| Formula | System | Functional | Remark | Result |
|---|---|---|---|---|
| OH⁻ attack on SiH(SiH₃)₂-H (a cluster representing silicon) with Si–H cleavage in water | no further explicit waters, etchant at 1 mol/L, associative path | r2SCAN-D4/SMD//B3LYP-D4 | this method missed its lab check; with so few waters the separated reactants lie too high, so the etchant seems too reactive | Gibbs energy barrier at 25 °C (largest rise from the reactants or any minimum reached first) 37.7 kJ/mol; log10 of the Eyring rate per bond in s⁻¹ (25 °C, 1 mol/L of etchant) 6.2 |
| aqueous oxidation of the Si-H bond of SiH-H on an edge of a ten-atom cage cut from silicon and capped with H, as on a (100) face (a cluster model of silicon) by peracetic acid | multistep oxidation in 1 M etchant with 3 extra explicit solvent waters | ωB97M-V/C-PCM//B3LYP-D4 | this method missed its lab check | Gibbs energy barrier at 25 °C (largest rise from the reactants or any minimum reached first) 149.0 kJ/mol; log10 of the Eyring rate per bond in s⁻¹ (25 °C, 1 mol/L of etchant) -13.3 |
| Si-N bond scission by aqueous H₃PO₄ in Si(NH₂)F₂-NHSiH₃ (a model cluster for Si3N4) | 3 additional explicit waters, etchant concentration 1 mol/L, associative mechanism, alternative to the lowest-energy path located | LC-ωPBE-D3(BJ)/SMD//B3LYP-D4 | this method missed its lab check; the vibrations don't confirm a saddle; ωB97M-V's Si-N barriers are far below those from measured etch rates | Gibbs energy barrier at 25 °C (largest rise from the reactants or any minimum reached first) 45.8 kJ/mol |
| Si-N hydrolysis in Si(NH₂)₃-NH₂ (SiN cluster model, aqueous, ethylenediamine-assisted) | extra explicit waters: 3, etchant: 1 M, mechanism: associative | LC-ωPBE-D3(BJ)/SMD//B3LYP-D4 | this method missed its lab check; ωB97M-V's Si-N barriers are far below those from measured etch rates | Gibbs energy barrier at 25 °C (largest rise from the reactants or any minimum reached first) 58.4 kJ/mol; log10 of the Eyring rate per bond in s⁻¹ (25 °C, 1 mol/L of etchant) 2.6 |
| reaction of the F⁻ anion with Ge(OH)F₂–OGe(OH)₃ (model compound for GeO₂) that cleaves the Ge–O linkage in water | extra explicit waters: 3, etchant: 1 M, mechanism: associative | ωB97M-V/C-PCM//B3LYP-D4 | this method missed its lab check | Gibbs energy barrier at 25 °C (largest rise from the reactants or any minimum reached first) 30.9 kJ/mol; log10 of the Eyring rate per bond in s⁻¹ (25 °C, 1 mol/L of etchant) 7.4 |
| neutral B–O bond hydrolysis in B(OH)₂–OB(OH)₂ (B₂O₃ cluster model) in water | competing associative path, not the lowest found, 3 extra explicit waters, pure water | ωB97M-V/C-PCM//B3LYP-D4 | this method missed its lab check | Gibbs energy barrier at 25 °C (largest rise from the reactants or any minimum reached first) 59.7 kJ/mol |
| Si–Si bond oxidation by H₂O₂ in the presence of HCl in water (Si(OH)₃-SiH₃ cluster model of Si) | 3 more explicit waters, c(etchant) = 1 mol/L, etchant preassembled, oxidation in multiple steps | r2SCAN-D4/SMD//B3LYP-D4 | this method missed its lab check | Gibbs energy barrier at 25 °C (largest rise from the reactants or any minimum reached first) 58.2 kJ/mol; log10 of the Eyring rate per bond in s⁻¹ (25 °C, 1 mol/L of preassociated etchant) 2.6 |
| the aqueous cleavage of the Ga-O bond of Ga(OH)2(H2O)-OIn(OH)2(H2O) (a cluster model of an oxide of In, Ga, Zn or Sn, such as IGZO or ITO) by HF2⁻ | 3 further explicit waters, etchant at 1 mol/L, a path on which the metal first binds the new group | r2SCAN-D4/SMD//B3LYP-D4 | this method missed its lab check; rough, as its top isn't a saddle; the metal has fewer neighbors than in many solids, so may react far more easily than its film; the metal may hold too few waters; ωB97M-V's barriers on metals are below measured ones; forms with a further bridge, which can be much lower, were left out | Gibbs energy barrier at 25 °C (largest rise from the reactants or any minimum reached first) 22.6 kJ/mol; log10 of the Eyring rate per bond in s⁻¹ (25 °C, 1 mol/L of etchant) 8.8 |
| Si-N bond scission by aqueous H₃PO₄ in SiF₃-NHSiH₃ (a model cluster for Si3N4) | extra explicit waters: 3, etchant: 1 M, mechanism: associative | r2SCAN-D4/SMD//B3LYP-D4 | this method missed its lab check; ωB97M-V's Si-N barriers are far below those from measured etch rates | Gibbs energy barrier at 25 °C (largest rise from the reactants or any minimum reached first) 38.8 kJ/mol; log10 of the Eyring rate per bond in s⁻¹ (25 °C, 1 mol/L of etchant) 6.0 |
| aqueous-phase Si–H hydrolysis of SiF₃-H by H2O | microsolvated by 3 additional waters, in pure water, associative channel | PBE0-D3(BJ)/SMD//B3LYP-D4 | this method missed its lab check | Gibbs energy barrier at 25 °C (largest rise from the reactants or any minimum reached first) 54.6 kJ/mol; log10 of the Eyring rate per bond in s⁻¹ (25 °C, in pure water) 3.2 |
| aqueous cleavage of the Si-Si bond of Si(SiH3)(NH2)(OH)-SiH3 (a cluster model of silicon with nitrogen) by OH⁻ | extra explicit waters: 3, etchant: 1 M, mechanism: associative | ωB97M-V/SMD//B3LYP-D4 | this method missed its lab check | Gibbs energy barrier at 25 °C (largest rise from the reactants or any minimum reached first) 47.4 kJ/mol; log10 of the Eyring rate per bond in s⁻¹ (25 °C, 1 mol/L of etchant) 4.5; log10 of the second-order Eyring rate constant per bond in L mol⁻¹ s⁻¹ (25 °C, dilute limit) 5.8 |
| Si–C bond-breaking reaction between H2O and the organosilicate low-k model compound SiF₃-CH₃ in the aqueous phase | competing associative path, not the lowest found, 2 extra explicit waters, pure water | r2SCAN-D4/SMD//B3LYP-D4 | this method missed its lab check | Gibbs energy barrier at 25 °C (largest rise from the reactants or any minimum reached first) 142.3 kJ/mol |
| aqueous cleavage of the P-O bond of [PH(O)(OH)-OPH(O)2]⁻ by water | 3 additional explicit water molecules, pure water, direct pathway without an adduct | ωB97M-V/SMD//B3LYP-D4 | this method missed its lab check | Gibbs energy barrier at 25 °C (largest rise from the reactants or any minimum reached first) 93.3 kJ/mol; log10 of the Eyring rate per bond in s⁻¹ (25 °C, in pure water) -3.6 |
| Si-N bond breaking by H2O (H₃PO₄-assisted, aqueous, Si3N4 cluster model Si(NHSiH₃)F₂-NHSiH₃) | 3 additional explicit waters, etchant concentration 1 mol/L, associative mechanism, alternative to the lowest-energy path located | r2SCAN-D4/SMD//B3LYP-D4 | this method missed its lab check; ωB97M-V's Si-N barriers are far below those from measured etch rates | Gibbs energy barrier at 25 °C (largest rise from the reactants or any minimum reached first) 63.1 kJ/mol |
| the aqueous cleavage of the Si-Cl bond of SiCl3-Cl by water | 3 further explicit waters, in pure water, an alternative to the lowest path found, associative path | LC-ωPBE-D3(BJ)/SMD//B3LYP-D4 | this method missed its lab check | Gibbs energy barrier at 25 °C (largest rise from the reactants or any minimum reached first) 51.0 kJ/mol |
| the aqueous cleavage of the Si-Si bond of SiH2(OH)-SiH2CH3 (a cluster model of carbon-doped silicon) by OH⁻ | 3 further explicit waters, etchant at 1 mol/L, an alternative to the lowest path found, associative path | ωB97M-V/C-PCM//B3LYP-D4 | this method missed its lab check | Gibbs energy barrier at 25 °C (largest rise from the reactants or any minimum reached first) 48.7 kJ/mol |